DFT results

## Si0.5Ge0.5(100) 2×1 with a single H bonded to each dimer atom, etch step (*Ge)2(*SiH)GeH + H2O(g) → (*Ge)(*SiH)GeH(OH) + *GeH (H2O breaking the Ge-Ge back bond), 1.22 nm² surface cell
r2SCAN+rVV10 results
remark: one random arrangement of the alloy
zero-point correction to the activation barrier (from the adsorbed state): -0.10 eV
zero-point correction to the transition-state energy (relative to the separated reactants): -0.05 eV
zero-point correction to the adsorption energy before reaction: 0.05 eV
zero-point correction to the reaction energy (from the separated reactants to the product): -0.01 eV

## otherwise H-covered Si(001)-2×1, reaction SiCl2(g) → SiCl2* (addition to dangling bonds; the Si atom bridges the two sites) at the two atoms of one dimer (bare Si and bare Si), 2.36 nm² cell
r2SCAN+rVV10 results
zero-point correction to the activation barrier (from the adsorbed state): -0.01 eV
zero-point correction to the transition-state energy (relative to the separated reactants): 0.03 eV
zero-point correction to the reaction energy (from the separated reactants to the product): 0.07 eV

## low-cristobalite SiO2(101) carrying 4.9 single silanol (≡Si–OH) sites per nm², etch step (*O)3TiF + HF(g) + H2O(g) → (*O)2TiF2···*OH + H2O(g) (HF adding across the Ti-O back bond, with H2O as the proton's relay; Ti in place of the reacting Si atom), 1.63 nm² surface cell
r2SCAN+rVV10 results
remark: a lower adsorbed state, with the proton already passed, may exist
zero-point correction to the activation barrier (from the adsorbed state): -0.01 eV
zero-point correction to the co-adsorption energy of both molecules before reaction: 0.18 eV

## Ge(111) with a monolayer of H (one on each outermost Ge atom), etch step (*Ge)3GeF + H2O(g) → (*Ge)2GeF(OH) + *GeH (H2O breaking the Ge-Ge back bond), 1.25 nm² surface cell
r2SCAN+rVV10 results
zero-point correction to the activation barrier (from the adsorbed state): -0.13 eV
zero-point correction to the transition-state energy (relative to the separated reactants): -0.07 eV
zero-point correction to the adsorption energy before reaction: 0.06 eV
zero-point correction to the reaction energy (from the separated reactants to the product): 0.00 eV

## Ru(0001) with a terrace Cl density of 6.0 per nm², etch step *RuO3 + *Cl → RuO3Cl(g) (the Ru is an adatom, and takes Cl from the terrace), 1.01 nm² surface cell
r2SCAN+rVV10 results
remark: the saddle may be that of another motion
zero-point correction to the activation barrier: -0.02 eV

## 4H-SiC(000-1) with single-bilayer steps and hydrogen passivation everywhere but the reaction site, reaction H(g) + Cl* → HCl(g) (abstraction by a radical) at a surface Si atom at a step's edge, neighbouring Si atom carrying H, lateral cell area 2.62 nm²
r2SCAN+rVV10 results
zero-point correction to the activation barrier (from the adsorbed state): 0.03 eV
zero-point correction to the transition-state energy (relative to the separated reactants): 0.05 eV
zero-point correction to the adsorption energy before reaction: 0.03 eV
zero-point correction to the reaction energy (from the separated reactants to the separated products): 0.13 eV

## β-Si3N4(0001) with 6.0 NH2 and 6.0 NH per nm², etch step (*N)SnF3 + HF(g) + H2O(g) → *NH + H2O(g) + SnF4(g) (HF breaking the last Sn-N back bond, with H2O as the proton's relay; once the site has reacted with 2 HF; Sn in place of the reacting Si atom; the site also has a dative bond to *NH; the site also has a dative bond to *NH2), 1.50 nm² cell
r2SCAN+rVV10 results
remark: the saddle covers only part of the step
zero-point correction to the activation barrier (from the adsorbed state): 0.03 eV
zero-point correction to the transition-state energy (relative to the separated reactants): 0.21 eV

## GaN(0001) with adsorbed H, reaction GaH(g) + H* → GaH2* (insertion in a surface bond) at a surface Ga atom, 0.75 ML H coverage, 1.05 nm² surface cell
r2SCAN+rVV10 results
zero-point correction to the activation barrier (from the adsorbed state): -0.04 eV
zero-point correction to the transition-state energy (relative to the separated reactants): 0.07 eV
zero-point correction to the adsorption energy before reaction: 0.10 eV
zero-point correction to the reaction energy (from the separated reactants to the product): 0.11 eV